First-principles data

Task: estimate the PBEsol result for an ultrathin sheet of ordered SnSe<sub>0.75</sub>Te<sub>0.25</sub>.
Answer: IP 4.06 eV

Task: estimate the PBE0@PBE result for an ultrathin sheet of ordered SnS<sub>0.5</sub>Se<sub>0.5</sub> (biaxial in-plane strain ε = +0.75%).
Answer: IP 4.79 eV